Relaxed structures from a DFT study of Fe on Al's site at the perfect basal screw dislocation in AlN (P63mc)

They can include metastable forms and reference structures, such as a clean host or a free molecule. Learned potentials proposed many of the starting structures, and made any amorphous part.

The defect in the perfect supercell (Al287FeN288, net moment 5 μB), relaxed in r2SCAN:
576
Lattice="16.144 -14.9349 0 16.144 14.9349 0 0 0 12.4276" pbc="T T T"
N 17.938 -12.987 0
Al 14.349 -12.46 0
N 14.35 -10.56 0
N 19.738 -10.554 0
Al 12.555 -9.972 0
Al 17.938 -9.977 0
N 12.556 -8.072 0
N 17.938 -8.074 0
N 23.319 -8.072 0
Al 8.969 -7.484 0
Al 14.349 -7.482 0
Al 19.731 -7.484 0
N 8.969 -5.584 0
N 14.35 -5.583 0
N 19.732 -5.584 0
N 25.113 -5.584 0
Al 7.175 -4.995 0
Al 12.556 -4.994 0
Al 17.938 -4.995 0
Al 23.319 -4.994 0
N 7.176 -3.095 0
N 12.557 -3.095 0
N 17.938 -3.095 0
N 23.319 -3.094 0
N 28.698 -3.095 0
Al 3.595 -2.519 0
Al 8.97 -2.506 0
Al 14.351 -2.506 0
Al 19.731 -2.506 0
Al 25.112 -2.506 0
N 3.654 -0.628 0
N 8.972 -0.606 0
N 14.351 -0.606 0
N 19.731 -0.606 0
N 25.111 -0.606 0
N 30.491 -0.607 0
Fe 1.794 -0.021 0
Al 7.178 -0.017 0
Al 12.557 -0.017 0
Al 17.938 -0.017 0
Al 23.318 -0.017 0
Al 28.697 -0.017 0
N 7.176 1.884 0
N 12.557 1.883 0
N 17.938 1.883 0
N 23.318 1.883 0
N 28.7 1.884 0
Al 3.6 2.483 0
Al 8.97 2.473 0
Al 14.351 2.472 0
Al 19.731 2.472 0
Al 25.112 2.473 0
N 8.97 4.373 0
N 14.35 4.372 0
N 19.731 4.372 0
N 25.113 4.372 0
Al 7.176 4.963 0
Al 12.556 4.961 0
Al 17.938 4.961 0
Al 23.319 4.961 0
N 12.556 6.86 0
N 17.938 6.861 0
N 23.32 6.861 0
Al 14.35 7.448 0
Al 19.732 7.449 0
Al 8.969 7.451 0
N 14.349 9.347 0
N 19.732 9.35 0
Al 12.556 9.939 0
Al 17.938 9.937 0
N 17.938 11.84 0
Al 14.349 12.427 0
N 15.245 -13.05 1.555
Al 17.035 -12.452 1.563
N 11.659 -10.562 1.553
N 17.038 -10.554 1.559
Al 15.244 -9.969 1.554
Al 20.631 -9.969 1.555
N 9.866 -8.073 1.554
N 15.246 -8.07 1.554
N 20.629 -8.07 1.555
Al 11.659 -7.484 1.554
Al 17.041 -7.484 1.553
Al 22.423 -7.482 1.554
N 6.28 -5.586 1.554
N 11.66 -5.584 1.554
N 17.041 -5.584 1.553
N 22.423 -5.583 1.554
Al 9.866 -4.995 1.554
Al 15.247 -4.995 1.554
Al 20.628 -4.995 1.553
Al 26.009 -4.995 1.554
N 4.487 -3.101 1.557
N 9.866 -3.095 1.554
N 15.247 -3.095 1.554
N 20.628 -3.095 1.553
N 26.009 -3.095 1.554
Al 6.28 -2.506 1.555
Al 11.66 -2.505 1.554
Al 17.041 -2.506 1.553
Al 22.422 -2.506 1.554
Al 27.802 -2.506 1.554
N 0.864 -0.627 1.609
N 6.289 -0.606 1.559
N 11.661 -0.606 1.554
N 17.041 -0.606 1.553
N 22.422 -0.606 1.553
N 27.801 -0.606 1.554
Al 4.497 -0.014 1.562
Al 9.868 -0.017 1.554
Al 15.247 -0.017 1.553
Al 20.628 -0.017 1.553
Al 26.008 -0.017 1.553
Al 31.377 -0.014 1.558
N 4.487 1.885 1.555
N 9.867 1.883 1.554
N 15.247 1.883 1.554
N 20.628 1.883 1.553
N 26.009 1.883 1.553
Al 6.282 2.474 1.555
Al 11.66 2.472 1.554
Al 17.041 2.472 1.553
Al 22.422 2.472 1.554
Al 27.802 2.473 1.553
N 6.28 4.374 1.554
N 11.66 4.372 1.554
N 17.041 4.372 1.553
N 22.422 4.372 1.554
Al 9.866 4.962 1.554
Al 15.247 4.961 1.554
Al 20.628 4.961 1.553
Al 26.009 4.962 1.553
N 9.866 6.862 1.554
N 15.247 6.861 1.554
N 20.629 6.861 1.553
Al 17.041 7.449 1.554
Al 22.423 7.449 1.554
Al 11.659 7.45 1.554
N 17.041 9.35 1.554
N 11.659 9.35 1.554
Al 15.245 9.936 1.554
Al 20.63 9.936 1.555
N 15.242 11.834 1.554
Al 17.037 12.416 1.559
N 17.938 -13.05 3.109
Al 14.347 -12.461 3.109
N 14.349 -10.561 3.108
N 19.732 -10.56 3.107
Al 12.555 -9.972 3.107
Al 17.938 -9.969 3.109
N 12.556 -8.073 3.107
N 17.938 -8.07 3.108
N 23.32 -8.072 3.107
Al 8.969 -7.484 3.107
Al 14.349 -7.482 3.107
Al 19.732 -7.482 3.108
N 8.97 -5.584 3.107
N 14.35 -5.583 3.107
N 19.732 -5.582 3.107
N 25.113 -5.584 3.107
Al 7.176 -4.996 3.107
Al 12.556 -4.994 3.107
Al 17.938 -4.995 3.107
Al 23.319 -4.994 3.107
N 7.177 -3.096 3.108
N 12.557 -3.095 3.107
N 17.938 -3.095 3.107
N 23.319 -3.095 3.107
N 28.698 -3.096 3.107
Al 3.588 -2.508 3.107
Al 8.97 -2.506 3.107
Al 14.351 -2.506 3.107
Al 19.731 -2.506 3.107
Al 25.112 -2.506 3.107
N 3.589 -0.606 3.108
N 8.973 -0.606 3.109
N 14.351 -0.606 3.107
N 19.731 -0.606 3.107
N 25.111 -0.606 3.107
N 30.484 -0.606 3.112
Al 1.796 -0.014 3.119
Al 7.181 -0.016 3.11
Al 12.557 -0.017 3.107
Al 17.938 -0.017 3.107
Al 23.318 -0.017 3.107
Al 28.694 -0.016 3.109
N 7.177 1.884 3.108
N 12.557 1.883 3.107
N 17.938 1.883 3.107
N 23.318 1.883 3.107
N 28.698 1.884 3.107
Al 3.588 2.475 3.107
Al 8.971 2.473 3.108
Al 14.351 2.472 3.107
Al 19.731 2.472 3.107
Al 25.112 2.473 3.107
N 8.97 4.373 3.107
N 14.35 4.372 3.107
N 19.732 4.372 3.107
N 25.113 4.372 3.107
Al 7.176 4.963 3.108
Al 12.557 4.961 3.107
Al 17.938 4.961 3.107
Al 23.319 4.961 3.107
N 12.556 6.861 3.107
N 17.938 6.861 3.107
N 23.319 6.861 3.107
Al 14.35 7.449 3.108
Al 19.732 7.448 3.108
Al 8.969 7.451 3.107
N 14.349 9.349 3.108
N 19.732 9.347 3.108
Al 12.556 9.939 3.107
Al 17.939 9.936 3.109
N 17.94 11.834 3.11
Al 14.348 12.429 3.107
N 15.247 -13.051 4.66
Al 17.04 -12.46 4.662
N 11.659 -10.562 4.661
N 17.041 -10.561 4.661
Al 15.246 -9.972 4.661
Al 20.629 -9.972 4.661
N 9.866 -8.073 4.66
N 15.247 -8.072 4.66
N 20.629 -8.072 4.661
Al 11.659 -7.484 4.66
Al 17.041 -7.482 4.661
Al 22.423 -7.483 4.66
N 6.279 -5.585 4.661
N 11.66 -5.584 4.66
N 17.041 -5.583 4.661
N 22.422 -5.583 4.66
Al 9.866 -4.995 4.66
Al 15.247 -4.994 4.66
Al 20.628 -4.994 4.661
Al 26.01 -4.995 4.66
N 4.486 -3.096 4.661
N 9.867 -3.095 4.661
N 15.247 -3.094 4.66
N 20.628 -3.094 4.66
N 26.009 -3.095 4.661
Al 6.279 -2.506 4.661
Al 11.661 -2.506 4.661
Al 17.041 -2.506 4.66
Al 22.422 -2.506 4.66
Al 27.802 -2.506 4.661
N 0.897 -0.606 4.668
N 6.281 -0.606 4.661
N 11.662 -0.606 4.661
N 17.041 -0.606 4.66
N 22.421 -0.606 4.66
N 27.799 -0.606 4.662
Al 4.487 -0.017 4.662
Al 9.869 -0.016 4.661
Al 15.248 -0.017 4.66
Al 20.628 -0.017 4.66
Al 26.007 -0.016 4.661
Al 31.39 -0.017 4.661
N 4.485 1.884 4.66
N 9.867 1.884 4.661
N 15.247 1.883 4.66
N 20.628 1.883 4.66
N 26.008 1.883 4.661
Al 6.279 2.473 4.661
Al 11.661 2.473 4.661
Al 17.041 2.472 4.66
Al 22.422 2.472 4.66
Al 27.802 2.473 4.661
N 6.279 4.373 4.66
N 11.66 4.372 4.661
N 17.041 4.372 4.66
N 22.422 4.372 4.66
Al 9.867 4.962 4.661
Al 15.247 4.961 4.66
Al 20.628 4.961 4.661
Al 26.009 4.962 4.66
N 9.866 6.862 4.66
N 15.247 6.86 4.661
N 20.629 6.86 4.661
Al 17.041 7.449 4.661
Al 11.66 7.451 4.66
Al 22.422 7.45 4.66
N 17.04 9.348 4.661
N 11.659 9.35 4.661
Al 15.247 9.94 4.66
Al 20.629 9.939 4.661
N 15.247 11.84 4.66
Al 17.041 12.429 4.661
N 17.939 -13.05 6.214
Al 14.349 -12.462 6.214
N 14.35 -10.562 6.214
N 19.732 -10.561 6.214
Al 12.556 -9.973 6.214
Al 17.938 -9.972 6.214
N 12.556 -8.073 6.214
N 17.938 -8.072 6.214
N 23.319 -8.073 6.214
Al 8.969 -7.484 6.214
Al 14.35 -7.483 6.214
Al 19.732 -7.483 6.214
N 8.969 -5.584 6.214
N 14.35 -5.583 6.214
N 19.732 -5.583 6.214
N 25.112 -5.584 6.214
Al 7.176 -4.995 6.214
Al 12.557 -4.995 6.214
Al 17.938 -4.994 6.214
Al 23.319 -4.995 6.214
N 7.177 -3.095 6.214
N 12.557 -3.095 6.214
N 17.938 -3.094 6.214
N 23.318 -3.095 6.214
N 28.7 -3.095 6.214
Al 3.588 -2.507 6.214
Al 8.97 -2.506 6.214
Al 14.351 -2.505 6.214
Al 19.731 -2.505 6.214
Al 25.112 -2.506 6.214
N 3.589 -0.606 6.214
N 8.971 -0.606 6.214
N 14.351 -0.606 6.214
N 19.731 -0.606 6.214
N 25.11 -0.606 6.214
N 30.492 -0.606 6.214
Al 1.795 -0.015 6.214
Al 7.177 -0.016 6.214
Al 12.558 -0.016 6.214
Al 17.938 -0.017 6.214
Al 23.317 -0.017 6.214
Al 28.698 -0.017 6.214
N 7.176 1.884 6.214
N 12.557 1.883 6.214
N 17.938 1.883 6.214
N 23.318 1.883 6.214
N 28.699 1.884 6.214
Al 3.589 2.474 6.214
Al 8.97 2.473 6.214
Al 14.351 2.472 6.214
Al 19.731 2.472 6.214
Al 25.111 2.473 6.214
N 8.969 4.373 6.214
N 14.35 4.372 6.214
N 19.732 4.371 6.214
N 25.112 4.373 6.214
Al 7.176 4.962 6.214
Al 12.557 4.962 6.214
Al 17.938 4.961 6.214
Al 23.319 4.962 6.214
N 12.557 6.861 6.214
N 17.938 6.86 6.214
N 23.319 6.861 6.214
Al 19.732 7.45 6.214
Al 8.969 7.451 6.214
Al 14.35 7.451 6.214
N 19.732 9.349 6.214
N 14.35 9.351 6.214
Al 12.556 9.94 6.214
Al 17.938 9.939 6.214
N 17.939 11.838 6.214
Al 14.35 12.43 6.214
N 15.247 -13.051 7.767
Al 17.04 -12.46 7.766
N 11.659 -10.562 7.767
N 17.041 -10.561 7.766
Al 15.246 -9.972 7.767
Al 20.629 -9.972 7.767
N 9.866 -8.073 7.767
N 15.247 -8.072 7.767
N 20.629 -8.072 7.767
Al 11.659 -7.484 7.767
Al 17.041 -7.482 7.767
Al 22.423 -7.483 7.767
N 6.279 -5.585 7.767
N 11.66 -5.584 7.767
N 17.041 -5.583 7.767
N 22.422 -5.583 7.767
Al 9.866 -4.995 7.767
Al 15.247 -4.994 7.767
Al 20.628 -4.994 7.767
Al 26.01 -4.995 7.767
N 4.486 -3.096 7.767
N 9.867 -3.095 7.767
N 15.247 -3.094 7.767
N 20.628 -3.094 7.767
N 26.009 -3.095 7.767
Al 6.279 -2.506 7.767
Al 11.66 -2.506 7.767
Al 17.041 -2.506 7.767
Al 22.422 -2.506 7.767
Al 27.802 -2.506 7.767
N 0.897 -0.606 7.76
N 6.28 -0.606 7.767
N 11.662 -0.606 7.767
N 17.041 -0.606 7.767
N 22.421 -0.606 7.767
N 27.799 -0.606 7.766
Al 4.487 -0.017 7.766
Al 9.869 -0.016 7.766
Al 15.248 -0.017 7.767
Al 20.628 -0.017 7.767
Al 26.007 -0.016 7.766
Al 31.39 -0.017 7.767
N 4.485 1.884 7.768
N 9.867 1.884 7.767
N 15.247 1.883 7.767
N 20.628 1.883 7.767
N 26.008 1.883 7.767
Al 6.279 2.473 7.767
Al 11.661 2.473 7.767
Al 17.041 2.472 7.767
Al 22.422 2.472 7.767
Al 27.802 2.473 7.767
N 6.279 4.373 7.767
N 11.66 4.372 7.767
N 17.041 4.372 7.767
N 22.422 4.372 7.767
Al 9.867 4.962 7.767
Al 15.247 4.961 7.767
Al 20.628 4.961 7.767
Al 26.009 4.962 7.767
N 9.866 6.862 7.767
N 15.247 6.86 7.767
N 20.629 6.86 7.767
Al 17.041 7.449 7.767
Al 11.66 7.451 7.767
Al 22.422 7.45 7.767
N 17.04 9.348 7.766
N 11.659 9.35 7.767
Al 15.247 9.94 7.767
Al 20.629 9.939 7.767
N 15.247 11.84 7.768
Al 17.041 12.429 7.767
N 17.938 -13.05 9.319
Al 14.347 -12.461 9.319
N 14.349 -10.561 9.32
N 19.732 -10.56 9.321
Al 12.555 -9.972 9.32
Al 17.938 -9.968 9.318
N 12.556 -8.073 9.321
N 17.938 -8.07 9.32
N 23.32 -8.073 9.321
Al 8.969 -7.484 9.321
Al 14.35 -7.482 9.32
Al 19.732 -7.482 9.32
N 8.97 -5.584 9.321
N 14.35 -5.583 9.32
N 19.732 -5.582 9.32
N 25.113 -5.584 9.321
Al 7.176 -4.996 9.32
Al 12.556 -4.994 9.321
Al 17.938 -4.995 9.321
Al 23.319 -4.994 9.321
N 7.177 -3.096 9.32
N 12.557 -3.095 9.321
N 17.938 -3.095 9.321
N 23.319 -3.095 9.321
N 28.698 -3.096 9.32
Al 3.588 -2.508 9.32
Al 8.97 -2.506 9.32
Al 14.351 -2.506 9.321
Al 19.731 -2.506 9.321
Al 25.112 -2.506 9.321
N 3.589 -0.606 9.319
N 8.973 -0.606 9.319
N 14.351 -0.606 9.321
N 19.731 -0.606 9.321
N 25.111 -0.606 9.321
N 30.483 -0.606 9.316
Al 1.796 -0.014 9.308
Al 7.181 -0.016 9.318
Al 12.557 -0.017 9.321
Al 17.938 -0.017 9.321
Al 23.318 -0.017 9.321
Al 28.694 -0.016 9.318
N 7.177 1.884 9.319
N 12.557 1.883 9.321
N 17.938 1.883 9.321
N 23.318 1.883 9.321
N 28.698 1.884 9.32
Al 3.588 2.475 9.321
Al 8.971 2.473 9.32
Al 14.351 2.472 9.321
Al 19.731 2.472 9.321
Al 25.112 2.473 9.321
N 8.97 4.373 9.32
N 14.35 4.372 9.321
N 19.732 4.372 9.321
N 25.113 4.372 9.321
Al 7.176 4.963 9.32
Al 12.557 4.961 9.321
Al 17.938 4.961 9.321
Al 23.319 4.961 9.321
N 12.556 6.861 9.321
N 17.938 6.86 9.321
N 23.319 6.861 9.32
Al 14.35 7.449 9.32
Al 19.732 7.448 9.32
Al 8.969 7.451 9.321
N 14.349 9.349 9.32
N 19.732 9.347 9.32
Al 12.556 9.94 9.32
Al 17.939 9.935 9.319
N 17.94 11.833 9.317
Al 14.348 12.429 9.32
N 0.863 -0.628 10.818
N 15.245 -13.05 10.873
Al 17.035 -12.451 10.864
N 11.659 -10.562 10.874
N 17.037 -10.553 10.869
Al 15.244 -9.969 10.873
Al 20.631 -9.969 10.873
N 9.866 -8.073 10.874
N 15.246 -8.07 10.874
N 20.629 -8.07 10.873
Al 11.659 -7.483 10.874
Al 17.041 -7.484 10.875
Al 22.423 -7.482 10.874
N 6.28 -5.586 10.874
N 11.66 -5.584 10.874
N 17.041 -5.584 10.874
N 22.423 -5.583 10.874
Al 9.866 -4.995 10.874
Al 15.247 -4.995 10.874
Al 20.628 -4.995 10.874
Al 26.009 -4.995 10.874
N 4.487 -3.101 10.87
N 9.866 -3.095 10.874
N 15.247 -3.095 10.874
N 20.628 -3.095 10.874
N 26.009 -3.095 10.874
Al 6.28 -2.506 10.873
Al 11.66 -2.505 10.874
Al 17.041 -2.506 10.874
Al 22.422 -2.506 10.874
Al 27.802 -2.506 10.874
N 6.289 -0.606 10.869
N 11.661 -0.606 10.874
N 17.041 -0.606 10.874
N 22.422 -0.606 10.874
N 27.801 -0.606 10.874
Al 4.497 -0.014 10.865
Al 9.867 -0.017 10.874
Al 15.247 -0.017 10.874
Al 20.628 -0.017 10.874
Al 26.008 -0.017 10.874
Al 31.377 -0.014 10.869
N 4.487 1.885 10.873
N 9.867 1.883 10.874
N 15.247 1.883 10.874
N 20.628 1.883 10.874
N 26.009 1.883 10.874
Al 6.282 2.474 10.873
Al 11.66 2.472 10.874
Al 17.041 2.472 10.874
Al 22.422 2.472 10.874
Al 27.802 2.473 10.874
N 6.28 4.374 10.874
N 11.66 4.372 10.874
N 17.041 4.372 10.874
N 22.422 4.372 10.874
Al 9.866 4.962 10.874
Al 15.247 4.961 10.874
Al 20.628 4.961 10.874
Al 26.009 4.962 10.874
N 9.866 6.862 10.874
N 15.247 6.861 10.874
N 20.629 6.861 10.874
Al 17.041 7.449 10.874
Al 22.423 7.449 10.874
Al 11.66 7.45 10.874
N 17.041 9.349 10.874
N 11.659 9.35 10.874
Al 15.245 9.936 10.874
Al 20.63 9.935 10.872
N 15.242 11.833 10.874
Al 17.037 12.416 10.868
